r2SCAN gives monoclinic ordered Na2.5Li1.5TiS4 in C2/c a formation energy of -1.51 eV per atom.
In experiments on Cr0.4Al0.6 (alloy), the formation enthalpy is -3.6 kcal/mol. r2SCAN gives cubic Cr2Al3 in P4132 a formation energy of -0.13 eV per atom.
r2SCAN gives orthorhombic Rh3Al16 in Ccce a formation energy of -0.45 eV per atom.
r2SCAN+rVV10 gives CsFeP2S7 in C2 a formation energy of -0.60 eV per atom.
r2SCAN predicts that LaBi3Ti3O12 in Pc has a formation energy of -2.65 eV per atom.
r2SCAN gives orthorhombic Mg2Co5B4 in Fmmm a formation energy of -0.19 eV per atom.
r2SCAN+rVV10 gives monoclinic Tl2HoErSe4 in P2/m a formation energy of -1.60 eV per atom.
r2SCAN predicts that orthorhombic Sr2RhPtZn in Imm2 has a formation energy of -0.62 eV per atom.
r2SCAN gives orthorhombic Mg2Ag5Au in Pbam a formation energy of -0.19 eV per atom.
r2SCAN predicts that orthorhombic Ni2Pt5Si in Pbam has a formation energy of -0.32 eV per atom.
r2SCAN gives trigonal Ti4Pt2Cu3 in P-3m1 a formation energy of -0.46 eV per atom.
r2SCAN+rVV10 predicts that orthorhombic Cd4PoSe3 in Pmm2 has a formation energy of -0.60 eV per atom.
r2SCAN gives tetragonal ScZrFeNi in P4mm a formation energy of -0.21 eV per atom.
r2SCAN predicts that tetragonal Ca2Pd4GaGe3 in P-4m2 has a formation energy of -0.73 eV per atom.
r2SCAN gives orthorhombic LaIrIn in Pnma a formation energy of -0.78 eV per atom.
r2SCAN predicts that hexagonal Sc3NiIr2Sn3 in P-62m has a formation energy of -0.83 eV per atom.
r2SCAN+U gives rhombohedral BaMn(BO3)2 in R-3 a formation energy of -2.63 eV per atom.
r2SCAN+U+rVV10 gives TlMnBr4 in P-1 a formation energy of -0.87 eV per atom.
r2SCAN predicts that tetragonal ordered YSe0.8S0.2 in I4/mmm has a formation energy of -2.05 eV per atom.
r2SCAN predicts that Sr4In3Si in Pmm2 has a formation energy of -0.53 eV per atom.
r2SCAN gives rhombohedral Y8GeAs4S3 in R-3m a formation energy of -1.94 eV per atom.
r2SCAN gives orthorhombic PbAsO2F in Cmcm a formation energy of -1.56 eV per atom.
r2SCAN predicts that Sr2La2In3 in R-3m has a formation energy of -0.48 eV per atom.
r2SCAN predicts that monoclinic Rb3HfF7 in Cm has a formation energy of -3.55 eV per atom.
r2SCAN+rVV10 gives orthorhombic Ag3AuTe2 in Ibam a formation energy of 0.00 eV per atom.
r2SCAN gives monoclinic Sr2Mg3In2 in C2/m a formation energy of -0.32 eV per atom.
r2SCAN+rVV10 gives BaCu3Te3 in P63/m a formation energy of -0.58 eV per atom.
r2SCAN predicts that tetragonal BaMg2RhIn in P4/mmm has a formation energy of -0.42 eV per atom.
r2SCAN+U gives monoclinic CsRb2CeF6 in P21/c a formation energy of -3.52 eV per atom.
r2SCAN gives triclinic Cu2InRuO6 in P-1 a formation energy of -1.07 eV per atom.
r2SCAN predicts that hexagonal ScZrAu2Ga2 in P-6m2 has a formation energy of -0.74 eV per atom.
r2SCAN gives orthorhombic Co13Ga3 in Amm2 a formation energy of -0.02 eV per atom.